When H₂O₂* → OOH* + H* on Rh(111) already carrying 3.0 × 10¹⁴ CH₂CHCH₂/cm² (surface cell area 1.01 nm²) is calculated with harmonic transition-state theory on optB88-vdW//rev-vdW-DF2 (remark: the same calculation in rev-vdW-DF2 missed its lab check on clean surfaces' barriers; may be too fast, as any rise to the separated fragments isn't counted; a reactant or product has no intact minimum), the log10 k_f(200 °C) in s⁻¹ is 9.2, the log10 k_f(300 °C) in s⁻¹ is 9.8 and the log10 k_f(400 °C) in s⁻¹ is 10.2. We ran ωB97X-D3(BJ) on the gas-phase reaction WCl5 + SiH3OH → W(OSiH3)Cl4 + HCl (second reactant: a molecular model of a lone silanol, in its smallest model; surface modeled: silica) and found that its reacting W-Cl bond length in reactant 1 is 2.30 Å, its Mayer bond order in reactant 1 of the W–Cl bond involved in the reaction is 1.10, its q_Hirshfeld(W) in the first reactant is 0.51 e, its internuclear distance of the reacting H–O bond in the second reactant is 0.96 Å and its second-reactant Mayer bond order for the H–O bond that undergoes reaction is 0.94. We ran r2SCAN with HSE06 band edges + a hydrogenic model with r2SCAN's band mass on a Ga dopant on a Mg site in orthorhombic MgO₂Zn (Pmc2₁) (ordered alloy) (remark: the host's gap may be too narrow; this method missed its lab check) and found that its (+/0) defect level above the top of the valence band is 3.78 eV and its (+/0) defect level below the bottom of the conduction band is 0.08 eV. When an O atom (neighbours In at 2.02 Å (which has 5 O), In at 2.10 Å (6 O), In at 2.13 Å (6 O)) in amorphous In-Zn oxide (In:Zn = 2:1) (defect-free, quenched sample 7, 1 eV broadening, energy scale calibrated to ZnO's measured peak) is calculated with r2SCAN with half a core hole (remark: not checked against measurements; a learned potential made the glass), the peak absorption cross section at the oxygen K edge (1st peak out of 3) is 1.05 Mb, the absolute height of the 2nd of 3 peaks in the oxygen K-edge absorption spectrum is 0.92 Mb and the O K-edge NEXAFS cross section at the 3rd of 3 maxima is 0.48 Mb. We ran rev-vdW-DF2 on Al(C2H5)2 adsorbed on Al-terminated NiAl(100) and found that its d_min(Al_ads-Al_surf) is 2.69 Å, its shortest adsorbate-to-substrate C–Al bond distance is 2.14 Å, its largest Al-C bond length inside the adsorbate is 2.34 Å and its C–C bond distance in the adsorbate is 1.53 Å. When a C dopant on a La site in bixbyite lanthanum sesquioxide (24d site, 6-fold O coordination, mean distance 2.45 Å) is calculated with DFT-HSE06 (remark: a lower state may be missing; this method missed its lab check), the highest stable charge q is 1 e and the lowest stable defect charge state is -1 e. When a Zn atom (neighbours O at 1.99, 1.99, 2.01 and 2.48 Å; H at 1.71 Å; nearest metal Ga at 2.82 Å; 1.71 Å from the defect) at interstitial H (charge -1; as H on metal; nearest metals Zn at 1.7 Å, Ga at 1.7 Å, Zn at 2.5 Å, Ga at 2.9 Å and Ga at 3.1 Å) in amorphous oxide of Ga and Zn in the atomic ratio 5:1 is calculated with r2SCAN ΔSCF (remark: not checked against measurements; a learned potential made the glass; usually not the lowest form at this charge; without the cell's charged background, about 0.2 eV higher per unit of positive charge), the zinc 2p core-level binding energy minus its mean value in the film without defects is -0.21 eV. We ran PBEsol on HSE06 geometries on a Si dangling bond (backed by three Si, a model of the Pb1 centre) with added O (charge 0; spin moment 1 μB; 0.6 Å into the Si from the interface; nearest its centre are O at 0.8 Å, Si at 0.8 Å and Si at 2.3 Å) in a stack of SiO₂ on (001) silicon (remark: atoms' shifts narrowly missed their lab check; one small model of the interface; the defect has rebonded away from its first site) and found that its initial-state shift in the 2p binding energy of one silicon atom caused by the defect centered 0.8 Å away is 0.53 eV, its initial-state shift in the 2p binding energy of one silicon atom caused by the defect centered 2.3 Å away is 0.43 eV, its initial-state shift in the 2p binding energy of one silicon atom caused by the defect centered 2.7 Å away is -0.10 eV, its initial-state shift in the 2p binding energy of one silicon atom caused by the defect centered 2.8 Å away is -0.05 eV, its average initial-state O 1s BE shift due to the defect for 2 atoms 3.5 Å from its center is 0.01 eV and its initial-state shift in the 1s binding energy of one oxygen atom caused by the defect centered 3.6 Å away is 0.04 eV. We ran rev-vdW-DF2 on H atom adsorbed on Mo(321) at a Br precoverage of 6.3 nm⁻² (surface cell area 1.11 nm²) (remark: this method missed its lab check on clean surfaces) and found that its formation energy w.r.t. H₂ gas is -0.65 eV and its change in adsorption energy relative to the clean surface (positive = weaker binding) is 0.11 eV. We ran BEEF-vdW on rescaled rev-vdW-DF2 geometries on substitutional Nb at the Al site 4.3 Å below the Al/Rh-terminated RhAl(110) surface (remark: the same calculation in rev-vdW-DF2 missed its lab check on pure metals) and found that its Nb_Al defect formation energy with chemical potentials from solid Nb and solid Al is 1.85 eV. We ran rev-vdW-DF2 on the reaction Ru(acac)3* → Ru(CH3C(O)CC(CH3)O)(acac)2* + H* on Al-terminated RuAl(100) precovered with 2.5 CH3 per nm² (1.61 nm² cell, acac: acetylacetonate) and found that its r(C···H) of the scissile bond in the transition structure is 1.48 Å, its ν_imag of the transition state (magnitude, slab frozen) is 1175 cm⁻¹, its Bader charge on the adsorbate in the transition state (net) is -3.03 e and its zero-point energy contribution to the forward activation barrier is -0.19 eV. When the Ge-O bond-breaking step in the wet etch of GeF₃-OSi(OH)₃ (cluster model of Ge silicate) by aqueous HF with H₃O⁺ (3 additional explicit water molecules, 1 M preassociated etchant, associative pathway) is calculated with PBE0-D3(BJ)/SMD//B3LYP-D4 (remark: this method missed its lab check; in ωB97M-V/SMD it lies below a neighboring minimum, so is no barrier from that side), the ΔG_TS4 relative to the sum of the isolated reactants (H transfer, T = 25 °C) is -7.6 kJ/mol. We ran r2SCAN+rVV10 on wurtzite GaN with Ca on 16.7% of the cation sites and Zr on 16.7% of the cation sites ((0001) film at 0% biaxial strain, one quasi-random Ga32Ca8Zr8N48 cell) and found that its average Born effective charge of N perpendicular to the c axis is -2.82 e and its mean transverse (Born) effective charge Z*_T of N for displacement and polarization along c is -2.94 e. We ran r2SCAN+rVV10 on the reaction Si-N + HCl → Si-Cl + H-N of one molecule with one Si-N bond in amorphous Si2N2O (at one 1.72 Å bond picked as typical, with the attacked Si bonded to 4 N, and the leaving N to 3 Si at angles of 118° and 128° to the bond) (remark: this method missed its lab check on reaction energies; a learned potential made the glass; other bonds change too; the molecule splits at another bond first; the attacked bond doesn't fully break) and found that its reaction free energy ΔG (T = 25 °C, p = 1 bar for each gas) is 1.99 eV, its reaction free energy ΔG (T = 400 °C, p = 1 bar for each gas) is 2.60 eV and its reaction free energy ΔG (T = 900 °C, p = 1 bar for each gas) is 3.41 eV. When an O atom (bonded to 2 Ti at 1.92 to 1.94 Å and 1 Hf at 2.10 Å; bonded to the added Ti; 2.0 Å into the monoclinic HfO2(010) from the electrode's outer plane) at Ti on Hf's site (2.9 Å into the monoclinic HfO2(010) from the electrode's outer plane) in a stack of metal-insulator-metal stack of monoclinic (010) HfO₂ with (001) TiN electrodes and an additional oxygen dose of 7.5 × 10¹⁴ atoms/cm² is calculated with r2SCAN ΔSCF (remark: atoms' shifts narrowly missed their lab check; one small model of the interface), the O 1s core-level shift relative to the same atom in the defect-free structure is 0.05 eV. We ran DFT-PBEsol on a 2-atom Ru cluster adsorbed on H-passivated Si(100)-2×1, one H bonded to every dimer atom (lowest-energy configuration found, surface reaction allowed) (remark: the same calculation in r2SCAN+rVV10 missed its lab check; an atom lies within the surface; the lowest form lies wholly beneath the top layer; it reacts with the surface, and a lower structure may well be missing) and found that its binding energy per atom relative to isolated adatoms (positive = bound) is 0.44 eV and its energy per metal atom referenced to the bulk phase of the metal is 1.05 eV.